First-principles data

## Ta substituting for Ru at the Σ3 (112)[1-10] symmetric tilt grain boundary in CsCl-type RuAl, solute coverage of 1.15 nm⁻²
PBEsol + Landauer transport results
remark: the same calculation in r2SCAN missed its lab check on pure metals' clean boundaries; may not be converged
ΔRA relative to the clean boundary: 0.221 fΩ m²
Sharvin-corrected specific resistance: 0.843 fΩ m²
⟨R⟩, average electron reflection probability: 53.5 %
specific Landauer conductance (per unit area): 0.6347 ×10¹⁵ S/m²

## β-Ga2O3 (C2/m) with W on 4.17% of the Ga sites (1.6×10²¹ cm⁻³), periodic array of neutral dopants, site beside 6 O, at the undoped r2SCAN lattice, site symmetry m, no spin-orbit coupling
HSE06 on r²SCAN geometries results
remark: not checked against measurements
fraction of the conduction band edge state on tungsten: 2.8 %
E_c(minority spin) − E_c(majority spin): 0.009 eV

## diamond cubic Si (Fd-3m), Au on Si's site next to B on Si's site, charge 0, Cs but nearly C3v symmetry
HSE06 at r²SCAN's lattice results
remark: the ground state's spin is unsure; another spin is lower in r2SCAN
B–Si separation averaged over 3 neighbours of the defect's boron atom (64-site supercell, single-k-point sampling): 2.052 Å

## beta-Si3N4 (0001) surface bearing 6.0 NH2 and 6.0 NH per nm², etch step (*N)2(*NH)SiF + CHF3(g) → (*N)2SiF2 + *NH(CHF2) (CHF3 breaking the Si-N back bond (to *NH)), 1.50 nm² supercell
HSE06-D3(BJ)//r²SCAN+rVV10 with a ωB97M-V cluster correction results
remark: not checked against measurements
E_ads before reaction (negative = bound): -0.33 eV
reaction energy referenced to the separated reactants: 2.82 eV

## OH-terminated amorphous HfO2 (6.7 OH nm⁻²), surface Hf atom (bonded to 6 O, and to O of the adsorbate; 3.2 Å below the adsorbate-free surface's top heavy atom) beside intact adsorbed HCOOH, areal coverage of 0.84 per square nanometer
r²SCAN ΔSCF on r²SCAN+rVV10 geometries results
remark: its lab check passed, but had no case like this; one small patch, and a learned potential made the glass; its calibration, in a metal, may not carry over; at best metastable, as a reacted form is lower; less sure for a transition metal in a compound
Hf 4f7/2 BE (vs. E_vac of the adsorbate-free surface, one-point calibration to experiment): 20.93 eV

## amorphous-phase InGaZnO4, Ga atom (neighbours O at 1.83, 1.85, 1.88 and 1.90 Å; nearest metal In at 3.02 Å; 4.47 Å from the defect) at an O vacancy (charge +1; the missing O was bonded to 2 In and 2 Ga; nearest metals In at 2.0 Å, Ga at 2.1 Å, Ga at 2.3 Å, In at 2.6 Å and Zn at 2.9 Å)
HSE06 on r²SCAN geometries results
remark: a learned potential made the glass; it may ionize in a larger cell; this form is never the stable one in HSE06
s-orbital spin population in the atom's PAW sphere: 0.008 electrons
p-orbital spin population in the atom's PAW sphere: 0.008 electrons
d component of the site-projected spin magnetisation (PAW sphere): 0.002 electrons

## sinoite (Si2N2O), point defect Ti_Si, charge -1, spin 1/2, about C1 symmetry, nucleus: Si with 1 O at 1.64 Å and 3 N at 1.67 to 1.74 Å, 3.09 Å from the atom with the most spin
PBEsol on HSE06 geometries results
N↑ − N↓ in the atom's Voronoi cell: 0.013 electrons

## amorphous In-Ga-Zn oxide (In:Ga:Zn = 3:2:1), O atom (bonded to 2 In, 1 Ga and 1 Zn at 1.86 to 2.23 Å), defect-free, quenched sample 1
r²SCAN with semicore states results
remark: such values missed their lab check; a learned potential made the glass
¹⁷O NMR quadrupolar coupling parameter C_Q: -1.47 MHz

## uncovered (110) face of molybdenum, C atom (in C6H14N; bonded to 3 H and C; one of 4 alike) of the adsorbed product of the step SiH3(NiPr2) → SiH3* + NiPr2*, areal coverage of 0.89 per square nanometer
RPBE ΔSCF on r²SCAN+rVV10 geometries results
remark: not checked against measurements; the product may have lower forms
C 1s core-level shift relative to C bonded to 3 H and one C in gas-phase SiH3(NiPr2) after adding the work function of the adsorbate-free surface: -0.84 eV

## gaseous SbCl2(NHMe), name: dichloro(methylamido)antimony
ωB97X-D3(BJ) results
minimum Sb–Cl distance between central atom and ligand: 2.331 Å
max. central atom-ligand distance d(Sb-Cl): 2.351 Å
distance between Sb and N: 1.978 Å
Cl–Sb–Cl interatomic angle: 95 °
smallest Cl–Sb–N bond angle: 95 °
largest Cl–Sb–N bond angle: 99 °

## gaseous i-C3F7OCH3, name: heptafluoroisopropyl methyl ether
ωB97M-V without VV10//ωB97X-D3(BJ) results
dipole moment: 2.51 D
average static electronic dipole polarizability: 9.13 Å3

## OH-terminated m-ZrO2(-111) (4.5 bridging OH nm⁻²), O atom (in HO2; bonded to O, and to 2 Zr of the surface; accepting an H bond from O) of reacted H2O2 (split into HO2 (on Zr) and H (on O)), areal coverage of 0.75 per square nanometer
HSE06 ΔSCF on r²SCAN+rVV10 geometries results
remark: its lab check passed, but had no case like this; other products may be lower; less sure, as electrons probably drifted into a level that the hole pulls down
O 1s BE (vs. E_vac of the adsorbate-free surface, one-point calibration to experiment): 537.02 eV
XPS chemical shift of O 1s from the substrate component: 2.38 eV

## HF on α-cristobalite SiO2(101) with 4.9 Si-CH3/nm², non-dissociative adsorption, θ = 0.61 nm⁻²
CCSD(T)-corrected RPA+rSE//r²SCAN+rVV10 results
remark: not checked against measurements
E_ad (negative values indicate attraction to the surface): -0.37 eV

## thermal ALD recipe for IrSi (pulse order: IrCl(CO)3, Si3H8) on IrSi(011) with Si surface termination (b < a < c cell), doses: 10 Pa for 2 s then 100 Pa for 10 s, with 5 s purges
a mean-field microkinetic model on r²SCAN+rVV10//rev-vdW-DF2 (worse than guessing on published processes) results
remark: this model missed its lab check; growth from the precursor alone may be false; the model has no sink for the precursor's carbon, so any that stays limits growth; some by-products' volatility is assumed; no growth of IrSi, with solid C favoured; that may be false, as this functional puts deposition too far uphill; not yet steady
net Ir growth per cycle at 100 °C: 0.00 atoms/nm²
net Si growth per cycle at 100 °C: 0.00 atoms/nm²

## gaseous Ni(CO)3(thf), name: tricarbonyl(tetrahydrofuran)nickel
ωB97M-V without VV10//ωB97X-D3(BJ) results
remark: not checked against measurements
average static electronic dipole polarizability: 18.4 Å3

## clean (0001) facet of Ru, reaction RuO4 → RuO3* + O* at a full inhibitor layer of ethanethiol (bound by EtSH → C2H5S* + ½ H2; 6.3 per nm²), less one molecule per cell,, surface cell area 1.57 nm²
r²SCAN+rVV10 results
remark: an unconfirmed saddle; the inhibitors move aside, over an unknown barrier
partial charge of the reacting O atom at the transition state from Bader analysis: -0.89 e

## Ni-terminated δ-Ni2Si(100) with Ge substituted for one Si atom 0.6 Å below the surface, crystal axes b, a, c in order of increasing length
rev-vdW-DF2 results
remark: this method missed its lab check on pure metals; the clean slab may be magnetic
reaction energy ΔE for host + Ge(s) → Ge-substituted host + Si(s): 0.20 eV

## rutile SnO2, N_O–H_i center, charge +1, spin 1/2, about Cs symmetry, nucleus: O with 3 Sn at 2.05 to 2.09 Å, 2.9 Å from the atom with the most spin, mean of 2 alike
HSE06 results
remark: a lower, rearranged state exists
principal component of A(¹⁷O) with the smallest absolute value: 0.17 MHz
¹⁷O principal hyperfine coupling constant (middle by magnitude): 0.55 MHz
principal component of A(¹⁷O) with the largest absolute value: -7.93 MHz
A_iso^core(¹⁷O): 1.85 MHz

## Cl-covered Si(001)-2×1, reaction SiH2(g) + Cl* → SiH2Cl* (insertion in a surface bond) at a surface Ge atom next to Si, 2.36 nm² cell
transition-state theory on ωB97M-V//r²SCAN+rVV10 results
remark: not checked against measurements; a higher saddle may lie on the way; a lower path may exist; a structure isn't fully relaxed
log10 of the number of barrier crossings per second per free site from the gas at 1 Torr, 600 °C: 4.2
log10 of the number of barrier crossings per second per free site from the gas at 1 Torr, 800 °C: 3.8
log10 of the number of barrier crossings per second per free site from the gas at 1 Torr, 1000 °C: 3.5

## isolated neutral Pd–I diatomic system, sign convention: + for a positive I end, state: lowest found
scalar-relativistic r²SCAN results
dipole moment at a separation of 0.8 Å: 1.54 D
dipole moment at a separation of 0.9 Å: -4.48 D
dipole moment at a separation of 1 Å: 1.60 D
dipole moment at a separation of 1.1 Å: 0.88 D
dipole moment at a separation of 1.2 Å: -0.05 D
dipole moment at a separation of 1.3 Å: -0.86 D

## InAs (F-43m) at a substitutional Si doping level of 6.6×10²⁰ cm⁻³ (As-site dopant fraction x = 3.7%), periodic impurity array (q = 0), undoped r2SCAN+rVV10 latt. params., w/o SOC
r2SCAN results
remark: the same calculation in HSE06 missed its lab check
increase in the optical gap ΔE_g,opt (undoped host, rigid bands, equal hole density): 0.431 eV
rigid-band optical mass of the undoped host at the same hole density: 0.478 m0
unscreened plasma frequency ħω_p (rigid-band model of the undoped host, same hole density): 1.38 eV

## rutile TiO2 with 3 Hf for Ti in 8 formula units, one quasi-random cell, stress-free, space group Imm2, the ideal rutile cell's axes a ≤ b
r²SCAN+rVV10 results
remark: not checked against measurements; the cell is polar, so this may be a frozen ferroelectric's response; undoped rutile TiO2 comes out much too soft; includes local shifts around the defects
ionic polarization P_ion (nominal charges): 13.6 μC/cm2

## Hf0.5Zr0.5O2 (Pca2₁), (001)-oriented film at -2% biaxial strain, single Hf16Zr16O64 special quasirandom structure
r²SCAN+rVV10 results
remark: not checked against measurements
average clamped static dielectric constant: 21.3
out-of-plane static relative permittivity of the film, strain-clamped: 22.9
direction-averaged optical permittivity: 4.91
static dielectric constant along the long a axis at fixed strain: 18.7
ε_b at fixed strain (static): 22.4
ε_cc(0) at fixed strain, c being the polar axis: 22.9

## amorphous mixed oxide of indium, gallium and zinc in the atomic proportions 5:1:6, Zn atom (bonded to 4 O; 3.73 Å from the defect) at an O vacancy holding two H (charge 0; as two H on metals; the missing O was bonded to 3 In; nearest metals In at 2.0 Å, In at 2.4 Å, In at 2.5 Å, In at 2.6 Å and In at 3.1 Å)
r2SCAN results
remark: not checked against measurements; a learned potential made the glass; includes a lasting rearrangement of the glass; with the core hole its sign may differ
initial-state contribution to the Zn 1s binding energy shift from the average over Zn atoms in the defect-free film: 0.01 eV
initial-state Zn 1s core-level binding energy shift relative to the same atom in the defect-free structure: -0.02 eV

## second intermediate in the aqueous cleavage of the Si-O bond of SiF3-OSi(OH)2F (a cluster model of SiO2) by acid hydrolysis with H3O⁺, 3 further explicit waters, etchant at 1 mol/L, associative path; at this point: adduct
ωB97M-V/SMD//B3LYP-D4 results
Wiberg bond order (WBO) of the silicon–oxygen bond to the leaving group: 0.66
IAO partial charge of the central Si: 2.02 e
IAO partial charge of the leaving oxygen atom: -1.02 e

## CH3CH(CH3)CH3* formation via Ti(CH3CH(CH2)CH3)Cl3* + H* → TiCl3* + CH3CH(CH3)CH3* on the Al3Ti(110) surface terminated by aluminum
harmonic transition-state theory on r²SCAN+rVV10//rev-vdW-DF2 results
remark: the same calculation in rev-vdW-DF2 missed its lab check on barriers
log₁₀(k_1/s⁻¹), forward step, per site with θ = 1 for each adsorbed reactant, T = 200 °C: 4.8
log₁₀(k_1/s⁻¹), forward step, per site with θ = 1 for each adsorbed reactant, T = 300 °C: 6.4
log₁₀(k_1/s⁻¹), forward step, per site with θ = 1 for each adsorbed reactant, T = 400 °C: 7.5

## amorphous mixed oxide of indium, gallium and zinc in the atomic proportions 2:1:2, O atom (bonded to 3 In and 1 Zn; 3.11 Å from the defect) at an O vacancy (charge 0; the missing O was bonded to 3 In; nearest metals In at 1.8 Å, In at 1.9 Å, In at 2.5 Å, In at 3.2 Å and Zn at 3.5 Å)
r2SCAN results
remark: not checked against measurements; a learned potential made the glass; with the core hole its sign may differ
initial-state contribution to the O 1s binding energy shift from the average over O atoms in the defect-free film: -0.02 eV
initial-state O 1s core-level binding energy shift relative to the same atom in the defect-free structure: -0.14 eV

## reaction IrCp(CO)2* + H* → Ir(CO)2* + CpH* on Ir(211)
harmonic transition-state theory on rev-vdW-DF2 results
remark: this method missed its lab check on barriers; a pose with a barely broken bond is lower; the saddle is only one stage's, and another may be higher; DFT didn't follow the whole path
log₁₀(k_1/s⁻¹), forward step, per site with θ = 1 for each adsorbed reactant, T = 200 °C: 2.0
log₁₀(k_1/s⁻¹), forward step, per site with θ = 1 for each adsorbed reactant, T = 300 °C: 4.0
log₁₀(k_1/s⁻¹), forward step, per site with θ = 1 for each adsorbed reactant, T = 400 °C: 5.4

## VSi2 (P6222), bound H–vacancy pair, with the vacancy on the Si site,
r²SCAN+rVV10 on rescaled r²SCAN geometries results
remark: not checked against measurements
log10 of the vacancy-to-host-atom ratio at which half of the hydrogen is trapped at 100 °C: -15.3
log10 of the vacancy-to-host-atom ratio at which half of the hydrogen is trapped at 400 °C: -8.8
log10 of the vacancy-to-host-atom ratio at which half of the hydrogen is trapped at 800 °C: -5.8

## gaseous MeC≡CMe, name: 2-butyne
r²SCAN-D4//ωB97X-D3(BJ) results
adiabatic IP: 8.98 eV

## ligand-exchange pathway from MoOCl4 + AlI3 to MoOCl3I + AlClI2 in the gas phase
ωB97M-V//ωB97X-D3(BJ) results
Eckart κ(T) for the highest transition state at T = 100 °C: 1
Eckart κ(T) for the highest transition state at T = 200 °C: 1
Eckart κ(T) for the highest transition state at T = 300 °C: 1
Eckart κ(T) for the highest transition state at T = 400 °C: 1

## gas-phase EI fragmentation ScHCl2 + e⁻ → [ScHCl]⁺ + Cl + 2e⁻
PBE0-D3(BJ)//ωB97X-D3(BJ) results
remark: not checked against measurements
0 K thermochemical threshold energy: 12.09 eV